Calculated properties

According to r²SCAN, a (110) slab of monoclinic LiSr3IrO6 [#15] (outermost layer Sr, subsurface O) has a work function of 2.46 eV.
At the DD-RSH-CAM level, O vacancy in InO [I4/mmm] shows a transition level above valence band (+2/+1) of 1.80 eV, a transition level below conduction band (+2/+1) of 0.54 eV, a transition level above valence band (+1/0) of 1.83 eV and a transition level below conduction band (+1/0) of 0.51 eV.
At the r²SCAN level, vacancy-assisted diffusion of substitutional Mg on In sites in bixbyite In2O3 (-4 charge state) (remark: The guest and the vacancy have formal charges of one sign, so they may repel, and be kept together only by the definition; this method missed its lab check) shows a migration barrier (in all three dimensions) of 1.98 eV.
According to r2SCAN with HSE06 band edges, interstitial H in K2Si2O5 [Cc] has a transition level above valence band (+1/0) of 4.04 eV and a transition level below conduction band (+1/0) of 2.12 eV.
At the r²SCAN level, a (010) slab of orthorhombic ScTaO4 [#30] (outermost layer O, subsurface O and ScTa) shows an outer atoms move out from slab middle (O) of 0.06 Å.
At the r²SCAN level, a (110) slab of monoclinic BaPt(PO4)2 [#12] (outermost layer O, subsurface P, O and 2 O) shows an outer atoms move out from slab middle (O) of -0.04 Å.
According to r²SCAN, a vacancy of Ge next to interstitial F in diamond-cubic Ge [Fd-3m] has a binding energy (positive if they attract) (v_Ge(0) + F_i(+1) → v_Ge–F_i(+1)) of 1.52 eV, a binding energy (positive if they attract) (v_Ge(-1) + F_i(+1) → v_Ge–F_i(0)) of 1.72 eV, a binding energy (positive if they attract) (v_Ge(0) + F_i(-1) → v_Ge–F_i(-1)) of 1.26 eV, a binding energy (positive if they attract) (v_Ge(-1) + F_i(-1) → v_Ge–F_i(-2)) of 1.02 eV and a binding energy (positive if they attract) (v_Ge(-2) + F_i(-1) → v_Ge–F_i(-3)) of 0.67 eV.
At the r²SCAN level, the (110) surface of MgGeAs2 [I-42d] (ending in As over MgGe, from the bulk band edges) shows an electron affinity of 3.99 eV.
According to r2SCAN with HSE06 band edges, P vacancy in MgBeSi2P4 [I-4] (remark: further charges may be stable) has a unpaired electrons (charge +1) of 0.00, a unpaired electrons (charge 0) of 1 and a unpaired electrons (charge -1) of 0.00.
According to HSE, the point defect Mg_Li in rhombohedral Li7NbO6 [#146] (Wyck. 3a, frac. coords. 0 0 0) (remark: further charges may be stable; The perfect crystal gains by a distortion that a defect or a carrier set off in another calculation, so it is probably unstable at 0 K, and these numbers are for the undistorted form) has a transition level above valence band (+1/0) of 4.39 eV and a transition level below conduction band (+1/0) of 0.97 eV.
According to r2SCAN with HSE06 band edges, Co on Al's site in Al2(CN2)3 [R-3c] has an emission width at 300 K (electron capture at charge +1) of 0.57 eV.
According to r2SCAN+rVV10 with HSE06 band edges, the point defect Ge_Cd in chalcopyrite CdGeAs2 (defect formation energy minimized over growth conditions) (remark: further charges may be stable) has a formation energy with Fermi level in mid gap of 0.92 eV.